First-principles data

orthorhombic Al2O3 (space group Pna21), (010) surface, outermost layer O, subsurface half a layer of O and Al | r²SCAN | E_surf: 1.9 J/m2 [lab value: Al2O3 (phase not stated): mean surface energy = 0.905 J/m² (polycrystal)]
PbSe0.111S0.889 (space group Fm-3m), random alloy | r2SCAN+rVV10 | formation energy from the elements: -0.7 eV/atom
monoclinic ZnAu2F8 (space group P21/c), V_F, site 4e at 0.07 0.1 0.19, in the growth that favours it most | r2SCAN with HSE06 band edges (remark: further charges may be stable) | E_form (EF at midgap): 1.02 eV
monoclinic Rb2YScTe4 (space group P2/m), V_Y | r2SCAN+rVV10 with HSE06 band edges (remark: further charges may be stable) | number of singly occupied orbitals in the +1 charge state: 0.00 | number of singly occupied orbitals in the -2 charge state: 1 | number of singly occupied orbitals in the -3 charge state: 0.00
monoclinic Zn2As2O7 (space group C2/c), Cl_O, site 8f at 0.05 0.35 0.44 | r2SCAN with HSE06 band edges | (-/+) charge transition level above the VBM: 2.74 eV | (-/+) charge transition level below the CBM: 1.46 eV
orthorhombic CdP2 (space group Pna21), Cd and P on each other's sites, charge: 0 | r²SCAN | formation energy of a pair of neighbouring anti-site defects: 2.56 eV
orthorhombic K2AgTaS4 (space group Fddd), (001) surface, outermost layer K, subsurface 2 S, from the bulk band edges | HSE06 | electron affinity (EA): 2.1 eV
trigonal WSeS (space group P-3m1), Nb_W, in the growth that favours it most | r2SCAN+rVV10 with HSE06 band edges | E_form (EF at midgap): -0.26 eV
triclinic CuC3NH4I (space group P-1), Si_N | r2SCAN+rVV10 with HSE06 band edges | number of singly occupied orbitals in the +1 charge state: 0.00 | number of singly occupied orbitals in the 0 charge state: 1 | number of singly occupied orbitals in the -1 charge state: 0.00
tetragonal Ba2ZnF6 (space group I4/mmm), (103) surface, outermost layer half a layer of F, subsurface F and F, from the bulk band edges | HSE06 | valence band maximum below the vacuum level: 8.6 eV
orthorhombic Ca2SnO4 (space group Imma), Ca_Sn | r2SCAN with HSE06 band edges (remark: further charges may be stable) | emission bandwidth at 300 K for electron capture by a center of charge -1: 0.60 eV
monoclinic NaMo2O2Cl6 (space group C2/m) | r2SCAN+U+rVV10 | exfoliation energy: 13.4 meV/Å² | per-atom exfoliation energy: 48 meV atom⁻¹ | exfoliation energy from a more stable stacking: 13.8 meV/Å² | single-layer electronic density of states at the Fermi energy: 0.24 per eV per atom | monolayer WF: 6.74 eV